Formula & Symmetry & System & Theory & Remark & Result \\
\hline
Pb3Ca9O2 & #164 & - & DFT (r2SCAN) & - & volume 25.3 Å³ per atom \\
cubic Laves phase Ni2Ca & - & - & PBEsol, at 300 K with vibrations & - & volume at 300 K with vibrations by PBEsol 14.91 Å³ per atom \\
AuSb & #194 & (10-10) slab & DFT (r2SCAN) & - & surface energy 0.40 J/m² \\
Zn2Sr3P4 & #12 & - & Boltzmann equation in r2SCAN+rVV10 & without scattering by electrons & ratio of the best direction's lattice thermal conductivity to the worst's at 300 K by the Boltzmann equation in r2SCAN 1.43; lattice thermal conductivity in its worst direction at 300 K by the Boltzmann equation in r2SCAN 3.12 W/(m K); mean lattice thermal conductivity at 300 K by the Boltzmann equation in r2SCAN 3.75 W/(m K) \\
Cu7Ni & #225 & - & linear response in r2SCAN & - & electron-phonon coupling λ in r2SCAN, with any correction for spin-orbit coupling 0.09 \\
Cu5Ni5Y2 & #47 & - & DFT (r2SCAN) & - & net magnetic moment 0.00 μB per atom \\
Y6In2O & Fm-3m & - & DFT-PBEsol & - & formation energy -0.96 eV per atom \\
Y2GaTe & Cmcm & - & DFT (r2SCAN) & - & theoretical band gap 0.00 eV \\